DFT results

With DFT-PBE, we obtain for TiV4Si3 (space group I4/mcm) (+3% biaxial strain in the (001) plane) (remark: doubtful: the average over energy may be far from the value at the Fermi level itself, and can even change the other way) a density of states within about 0.4 eV of the Fermi level of 0.845 states/eV per atom. With DFT-PBE, we obtain for Cr11MnAs7 (space group Pm, no. 6) a largest spin moment on one atom of 2.820 μB. With PBE+U, we obtain for Na2SnMn3O8 (space group Cmc21, no. 36) a largest spin moment on one atom of 3.900 μB. With DFT-PBE, we obtain for Sc2In2YAlN6 (space group Cm) a volume of 14.9 Å³/atom. With HSE03, we obtain for cubic lead(II) titanate a calculated smallest direct gap of 2.486 eV. Calculations on 1T-titanium(IV) telluride ((0001) biaxial strain, ε = -0.8%) with r2SCAN+D3(BJ) yield a lowest optical phonon at the zone centre (negative if imaginary) of 103.5 cm⁻¹. With DFT (LDA), we obtain for HfV3O8 (space group P-4m2, no. 115) a net moment of 0.24 μB/atom. Calculations on cubic SrZrO3 (space group Pm-3m) (at 5 GPa, started as Pmmm) with rigid-ion Morse (force field) yield an enthalpy relative to the Pm-3m structure of 0.00 meV/atom. Calculations on Li4TiCO6 (space group C2) with DFT-r2SCAN yield a shortest distance from O to its first shell of neighbours of 1.270 Å and a longest distance from O to its first shell of neighbours of 1.931 Å. Calculations on InSc3N4 (space group Pmm2, no. 25) with DFT-PBE (remark: without LO-TO splitting) yield a top optical phonon of 587 cm-1. With MACE-MPA-0 (machine-learned potential), we obtain for YSc2InN4 (space group P2/m) a shear modulus (Hill average) of 121.4 GPa, a Young's modulus (Hill average) of 295.4 GPa, a Poisson's ratio (Hill average) of 0.216, a longitudinal speed of sound in a polycrystal of 7.638 km/s, a transverse speed of sound in a polycrystal of 4.594 km/s and an elastic Debye temperature of 649.8 K. Calculations on potassium hexabromoselenate(IV) (K2SeBr6) (space group Fm-3m, no. 225) with GLLB-SC yield a mean electron mass of 0.40 m_e.